r2SCAN+rVV10 gives the etch step (*Ge)2(*GeF)SiF → the surface without it + SiF2(g) (SiF2 leaving, with its neighbour's F; Ge in place of three of the site's Si neighbours) on Si(100)-(2×1):F with one F on each dimer atom (1.18 nm² cell) (remark: the saddle covers only part of the step) a zero-point correction to the activation barrier of -0.06 eV.

r2SCAN+rVV10 predicts that AlCl3 adsorbed on amorphous Ta2O5 with 4.7 OH per nm² (coverage 0.79 per nm², intact) (remark: partly dissociated, with a bond stretched by over 18%; one small patch, and a learned potential made the glass; the surface is metastable, as it has a lower form) has a deformation energy of the surface of 1.99 eV, a deformation energy of the adsorbate of 2.48 eV, an interaction energy of the deformed adsorbate and surface of -7.10 eV, a nonlocal dispersion term of the adsorption energy of -0.45 eV, a zero-point energy change on adsorption of 0.04 eV and a highest harmonic wavenumber of the adsorbate of 596 cm-1.

r2SCAN+rVV10 predicts that one Sb atom on free-standing pristine graphene (remark: this method missed its lab check) has a binding energy (at its deepest site, against the free atom, positive if bound) of 0.17 eV, an energy relative to the free atom (at the transition state for passing through) of 11.52 eV, an energy relative to bulk Sb (at its deepest site) of 2.62 eV and an energy relative to bulk Sb (at the transition state for passing through) of 14.32 eV.

LAK on r2SCAN geometries gives a Ga atom (bonded to 4 O; 3.54 Å from the defect) at an O vacancy holding one H (charge -1; as H on metal; the missing O was bonded to 1 In, 1 Ga and 2 Zn; nearest metals Zn at 1.8 Å, In at 2.0 Å, Ga at 2.2 Å, Zn at 2.3 Å and In at 3.4 Å) in InGaZnO4 quenched into the amorphous state at 270 K ps⁻¹ (remark: such values missed their lab check; a learned potential made the glass; it may ionize in a larger cell; metals trap two of the electrons, and in HSE06 such forms are almost never as stable as charge +1; includes a lasting rearrangement of the glass) a quadrupole coupling C_Q of ⁷¹Ga of -23.0 MHz.

LDA predicts that wurtzite ZnO with Be on 8.33% of the cation sites (stress-free, one quasi-random Zn44Be4O48 cell, lowest unconstrained path found for polarization reversal in 48 formula units) (remark: not checked against measurements) has a switching barrier of 63.2 meV per formula unit.

ωB97M-V without VV10//ωB97X-D3(BJ) gives gaseous SeS2 (name: selenium disulfide) (remark: not checked against measurements; spin-contaminated) a mean static electronic polarizability of 11.5 Å³.

HSE06 ΔSCF on r2SCAN+rVV10 geometries predicts that a surface O atom (bonded to 2 H and Hf; donating an H bond to F, donating an H bond to O; 1.2 Å below the adsorbate-free surface's top heavy atom) beside intact adsorbed BF3 on amorphous HfO2 with 6.7 OH per nm² (coverage 0.84 per nm²) (remark: its lab check passed, but had no case like this; one small patch, and a learned potential made the glass; a bond of the surface opens) has a core-level O 1s binding energy (from the vacuum level of the adsorbate-free surface, calibrated to one measured line) of 537.90 eV and a core-level O 1s binding-energy shift (relative to the substrate's own line) of 3.55 eV.

r2SCAN+rVV10 on rescaled rev-vdW-DF2 geometries gives I_Si in ScSi(010) (Sc-terminated, site depth 2.1 Å) (axes c < a < b) (remark: the same calculation in rev-vdW-DF2 missed its lab check on pure metals) a substitution energy (I taken from gaseous HI minus ½ H2, Si returned to solid Si) of 1.77 eV and a segregation energy (from the like site 5.4 Å deep, negative if this site is favored) of -0.44 eV.

PBE0-D3(BJ)//ωB97X-D3(BJ) gives the gas-phase ion-pair formation e⁻ + Hf(SMe)4 → Hf(SMe)3⁺ (rearranged) + SMe⁻ + e⁻ (remark: not checked against measurements) a thermochemical threshold energy at 0 K of 8.44 eV.

PBE0-D3(BJ) predicts that the gas-phase reaction SbFCl2 → SbCl2 + F has a bond dissociation enthalpy at 298 K of 438.9 kJ/mol and a reaction entropy at 298 K and 1 bar of 133 J/(mol K).

RPBE at r2SCAN's lattice gives interstitial F in alpha-quartz SiO2 (P3221) (charge -1, C1 symmetry) a bond length F-Si (at the defect) of 1.725 Å.

PBEsol predicts that the Cu (fcc)/Pt2Al3 (P-3m1) interface in the (111)/(11-20) orientation (listed from the bottom up, matched at 20:3 surface cells, strained by up to 1.1%, each crystal's close-packed rows turned from the last one's by 14°) (remark: the same calculation in r2SCAN missed its lab check; an idealized interface) has a work of adhesion (between the lower Cu and the upper Pt2Al3) of 2.56 J/m².

r2SCAN gives a Zn atom (bonded to 4 O; 2.66 Å from the defect) at interstitial H (charge +1; as a hydroxyl; nearest metals Ga at 2.3 Å, Zn at 2.7 Å, In at 2.7 Å, Ga at 2.9 Å and In at 2.9 Å) in amorphous In-Ga-Zn-O (In:Ga:Zn = 1:3:2) (remark: not checked against measurements; a learned potential made the glass; without the cell's charged background, about 0.2 eV higher per unit of positive charge; with the core hole its sign may differ) an initial-state Zn 1s binding-energy shift (relative to its element's mean in the defect-free film) of 0.15 eV and an initial-state Zn 1s binding-energy shift (relative to the same atom without the defect) of 0.21 eV.

ωB97M-V//ωB97X-D3(BJ) gives gaseous Ru(PhEt) (name: (ethylbenzene)ruthenium) a ground-state spin multiplicity of 3.

transition-state theory on ωB97M(2)//PBE0-D3(BJ) gives the gas-phase reaction TiBr4 + NH3 → TiBr3(NH2) + HBr (remark: not checked against measurements; the barrier from the reactants' complex may be much higher) a log10 of the rate per molecule in s⁻¹ under 100 Pa of the co-reactant (200 °C) of -7.1, a log10 of the rate per molecule in s⁻¹ under 100 Pa of the co-reactant (300 °C) of -5.2 and a log10 of the rate per molecule in s⁻¹ under 100 Pa of the co-reactant (400 °C) of -3.9.

optB88-vdW//rev-vdW-DF2 gives the reaction Ti(N(CH3)2)4* → Ti(CH3NCH2)(N(CH3)2)3* + H* on Si-terminated C54-TiSi2(111) precovered with 17.6 Ti per nm² (1.82 nm² cell) (remark: the same calculation in rev-vdW-DF2 missed its lab check on clean surfaces' barriers; the barrier may be too high, as the path starts above the reactants' lowest state; the program warned about an electronic state; the clean surface was searched harder than the layer; it binds differently on the clean surface) an energy of the transition state less that on the clean surface, both relative to the gas of -2.09 eV.